First-principles data

Within PBE0-D3(BJ)/SMD//B3LYP-D4, H$_{3}$PO$_{4}$-induced splitting of Si(OH)$_{2}$F-OSiH$_{3}$ (SiO$_{2}$ model cluster) at its Si–O bond under aqueous conditions (with 4 extra explicit water molecules and 1 M etchant, via an associative route) (remark: this method missed its lab check; the change with temperature is unreliable) is found to have a log10 of the Eyring rate per bond in s⁻¹ (80 °C, 1 mol/L of etchant) of 2.3 and a log10 of the Eyring rate per bond in s⁻¹ (160 °C, 1 mol/L of etchant) of 2.3.
gaseous Ti(GeH3)(NMe2)3⁺ (doublet, cation of: tris(dimethylamido)(germyl)titanium) was studied in ωB97X-D3(BJ), where its Hirshfeld charge on the Ti atom equals 0.51 e, its Hirshfeld charge on the germyl ligand equals 0.18 e, its Hirshfeld charge on each dimethylamido ligand equals 0.11 e, its Hirshfeld spin population on the Ti atom equals 0.33, its Hirshfeld spin population on the germyl ligand equals 0.25 and its Hirshfeld spin population on each dimethylamido ligand equals 0.14.
An O atom (bonded to 1 Ga and 3 Zn at 1.83 to 2.44 Å) in amorphous Ga-Zn oxide (Ga:Zn = 1:5) (defect-free, quenched sample 7) was studied in LAK on r²SCAN geometries (remark: such values missed their lab check; a learned potential made the glass), where its quadrupole coupling C_Q of ¹⁷O equals 3.23 MHz.
Within transition-state theory on rev-vdW-DF2//r²SCAN+rVV10, the reaction AlCl2* → AlCl* + Cl* (decomposition of an adsorbed fragment; the group's Cl moves to a surface Si atom that is three or more bonds from its site) at neighbouring atoms of two dimers in one row (Si-AlCl2 and Si-Cl) on otherwise clean Si(001)(2×1) (2.36 nm² supercell) (remark: r2SCAN+rVV10 missed its lab check on barriers; a higher saddle may lie on the way; the surface rearranged as it relaxed) is found to have a log10 of the rate constant of crossing the barrier in s⁻¹ (400 °C) of 10.4, a log10 of the rate constant of crossing the barrier in s⁻¹ (600 °C) of 10.8, a log10 of the rate constant of crossing the barrier in s⁻¹ (800 °C) of 11.0 and a log10 of the rate constant of crossing the barrier in s⁻¹ (1000 °C) of 11.2.
Within CCSD(T) with measured sublimation enthalpies and rev-vdW-DF2's formation energy of the solid, the overall reaction MoCl$_{5}$(g) + 9/2 SiH$_{3}$N(CH$_{3}$)$_{2}$(g) -> MoSi$_{2}$(s) + 9/2 CH$_{3}$NCH$_{2}$(g) + 5/2 SiCl$_{2}$(g) + 9 H$_{2}$(g) is found to have a reaction enthalpy at 298 K of 3.09 eV.
the gas-phase ligand exchange TaF5 + Ga(CH3)3 → Ta(CH3)F4 + Ga(CH3)2F was studied in r²SCAN-D4//ωB97X-D3(BJ) (remark: not checked against measurements), where its reaction enthalpy at 298 K equals 36.4 kJ/mol.
Within DFT-LDA, La-doped ferroelectric HfO$_{2}$ (Pca21, 6.25% cation substitution, 1.56% of O sites vacant for charge compensation) with dopants filling adjacent (001) cation planes one after another (σ = 0, Hf$_{30}$La$_{2}$O$_{63}$ simulation cell, monodomain, direction 1 = longest axis, direction 3 = +P defined from the fluorite structure) (remark: not checked against measurements) is found to have a piezoelectric constant e33 of -1.59 C/m², a piezoelectric constant e31 of -1.30 C/m², a piezoelectric constant e32 of -1.49 C/m², a piezoelectric constant e15 of -0.17 C/m² and a piezoelectric constant e24 of 0.68 C/m².
SiH3(NMe2) adsorbed on hydroxylated tetragonal SrTiO3(001), SrO-ended, with 3.3 OH that bridge two Sr and 3.3 lattice OH per nm² (coverage 0.83 per nm², intact) was studied in RPBE-D3//r²SCAN+rVV10 (remark: not checked against measurements; the real surface's reconstruction is left out; the surface is metastable, as it has a lower form; a bond of the surface opens), where its adsorption energy (negative if bound) equals -1.06 eV.